Compound, Space group, Case, Theory, Remark, Result
Rb₃FeO₃, "C2/m, no. 12", "Mg replacing Fe (Mg_Fe), 1 out of 6", r2SCAN meta-GGA, -, total magnetization of the cell 4 μB; maximum atom-resolved spin moment 3.677 μB
Ca₃BSbO₃, "P6₃/mmc, no. 194", "Ge replacing B (Ge_B), 1 out of 6", TASK, -, total magnetization of the cell 1 μB; maximum atom-resolved spin moment 0.255 μB
LiF₂H, "R3̄m, no. 166", "neutral H-site vacancy (V_H), 32-site supercell", r2SCAN meta-GGA, -, total magnetization of the cell 1 μB; maximum atom-resolved spin moment 0.452 μB
CsClF₆, "R3̄, no. 148", "neutral H interstitial (Hᵢ), 24-site supercell", DFT (PBEsol), -, total magnetization of the cell 1 μB; maximum atom-resolved spin moment 0.409 μB
FrYPo2, P63/mmc, "neutral H interstitial, 32-atom cell", HSE06 hybrid DFT, doubtful, total magnetization of the cell 0.500 μB; maximum atom-resolved spin moment 0.081 μB
Sn5Si7, Pmm2, "neutral Si vacancy (site 3 of 7), 24-atom cell", DFT-LDA, -, total magnetization of the cell 0.000 μB; maximum atom-resolved spin moment 0.000 μB
ZrSSe, "Pm, no. 6", "Nb replacing Zr (Nb_Zr) (next to 4 S and 2 Se), 1 out of 8", DFT (PBEsol), doubtful, total magnetization of the cell 0.997 μB; maximum atom-resolved spin moment 0.688 μB
Rb2SeF4Br2, I4/mmm, "Ba substituting for Rb, 1 in 8", DFT (PBEsol), doubtful, total magnetization of the cell 0.333 μB; maximum atom-resolved spin moment 0.025 μB
InAl₆Sb₇, "R3m, no. 160", "neutral Sb-site vacancy (V_Sb) (site 1 of 7), 42-site supercell", DD-PBE0, doubtful, total magnetization of the cell 0.000 μB; maximum atom-resolved spin moment 0.000 μB
stannite Cu₂MnGeSe₄, -, "Co replacing Cu (Co_Cu), 1 out of 8", HSE06 hybrid DFT, -, total magnetization of the cell 22.01 μB; maximum atom-resolved spin moment 4.388 μB
wurtzite CdSe, -, "Fe replacing Cd (Fe_Cd), 1 out of 18", r2SCAN+rVV10, "doubtful: the moment doesn't fit the electron count, so bands are partly filled on this k-mesh", total magnetization of the cell 4.115 μB; maximum atom-resolved spin moment 3.482 μB
cubic GaSb, -, "Rh replacing Ga (Rh_Ga), 1 out of 16", DFT (PBEsol), "doubtful: the moment doesn't fit the electron count, so bands are partly filled on this k-mesh", total magnetization of the cell 0.664 μB; maximum atom-resolved spin moment 0.169 μB
RbFe2Te3, Cmcm, "neutral Fe vacancy, 24-atom cell", HSE06 hybrid DFT, -, total magnetization of the cell 4 μB; maximum atom-resolved spin moment 3.467 μB
chalcopyrite ZnSiAs₂, -, "Co replacing Zn (Co_Zn), 1 out of 8", r2SCAN meta-GGA, -, total magnetization of the cell 3 μB; maximum atom-resolved spin moment 2.236 μB
RbMgIrCl6, P312, "neutral F interstitial, 27-atom cell", HSE06 hybrid DFT, -, total magnetization of the cell 1 μB
In₂AlP₃, "C2, no. 5", "Ru replacing In (Ru_In) (site 2 of 3), 1 out of 16", r2SCAN0, -, total magnetization of the cell 1 μB; maximum atom-resolved spin moment 0.567 μB
Rb₂TeN₂, "C2/c, no. 15", "neutral Rb-site vacancy (V_Rb), 30-site supercell", r2SCAN meta-GGA, -, total magnetization of the cell 1 μB; maximum atom-resolved spin moment 0.205 μB
MnSb₂Te₄, "P1̄, no. 2", "Cr replacing Mn (Cr_Mn) (site 2 of 2), 1 out of 4", DFT (PBEsol), "not the ground state; doubtful: the moment doesn't fit the electron count, so bands are partly filled on this k-mesh", total magnetization of the cell 18.5 μB; maximum atom-resolved spin moment 4.156 μB
MgZn₂S₂Se, "Cm, no. 8", "neutral Mg-site vacancy (V_Mg), 36-site supercell", DFT (PBEsol), "doubtful: the moment doesn't fit the electron count, so bands are partly filled on this k-mesh", total magnetization of the cell 1.298 μB; maximum atom-resolved spin moment 0.204 μB
ZrVI₆, "P3̄1m, no. 162", "Br replacing I (Br_I), 1 out of 18", r2SCAN+D3(BJ), not the ground state, total magnetization of the cell 9 μB; maximum atom-resolved spin moment 2.646 μB
KH₃Cu₂P₂O₈F₂, "C2/m, no. 12", "neutral O-site vacancy (V_O) (site 3 of 3), 36-site supercell", DFT (PBEsol), "doubtful: the moment doesn't fit the electron count, so bands are partly filled on this k-mesh", total magnetization of the cell 3.428 μB; maximum atom-resolved spin moment 0.630 μB
ScCrS3, R-3, "neutral Sc-on-Cr antisite, 30-atom cell", DFT-LDA, -, total magnetization of the cell 15 μB; maximum atom-resolved spin moment 2.635 μB
Al₄NP₂As, "Pmm2, no. 25", "neutral P-site vacancy (V_P) (site 2 of 2), 32-site supercell", HLE17, -, total magnetization of the cell 1 μB; maximum atom-resolved spin moment 0.048 μB
CuBC₄N₄, "P4̄3m, no. 215", "Ru replacing Cu (Ru_Cu), 1 out of 4", r2SCAN meta-GGA, -, total magnetization of the cell 3 μB; maximum atom-resolved spin moment 1.846 μB
CsB3H3, Fm-3m, "neutral Cs interstitial, 28-atom cell", MGGAC, "doubtful: the moment doesn't fit the electron count, so bands are partly filled on this k-mesh", total magnetization of the cell 0.560 μB; maximum atom-resolved spin moment 0.030 μB
In2Si2O7, Fd-3m, "Pt substituting for In, 1 in 8", DFT (PBEsol), -, total magnetization of the cell 1 μB; maximum atom-resolved spin moment 0.478 μB
BeP₂, "C2/c, no. 15", "Pb replacing P (Pb_P) (site 1 of 5), 1 out of 16", vdW-DF2, doubtful, total magnetization of the cell 0.107 μB; maximum atom-resolved spin moment 0.021 μB
InAl₇P₆As₂, "Cm, no. 8", "S replacing As (S_As) (site 1 of 2), 1 out of 4", r2SCAN meta-GGA, doubtful, total magnetization of the cell 0.334 μB; maximum atom-resolved spin moment 0.013 μB
V₃O₇, "Pmmn, no. 59", "N replacing O (N_O) (site 1 of 3), 1 out of 28", rVV10, "doubtful: the moment doesn't fit the electron count, so bands are partly filled on this k-mesh", total magnetization of the cell 2.37 μB; maximum atom-resolved spin moment 0.350 μB
layered perovskite Sr₂TiO₄, -, "Br replacing O (Br_O) (next to 1 Ti), 1 out of 20", WC, doubtful, total magnetization of the cell 0.111 μB; maximum atom-resolved spin moment 0.022 μB
Ta₂O₅, "Pmmn, no. 59", "Sn replacing Ta (Sn_Ta), Sn doping level: 12.5%", r2SCAN+D3(BJ), "doubtful: the moment doesn't fit the electron count, so bands are partly filled on this k-mesh", total magnetization of the cell 0.750 μB; maximum atom-resolved spin moment 0.103 μB
Li₂In₂STe₃, "C2, no. 5", "Bi replacing Te (Bi_Te) (site 1 of 2), 1 out of 12", optB88-vdW, -, total magnetization of the cell 1.001 μB; maximum atom-resolved spin moment 0.449 μB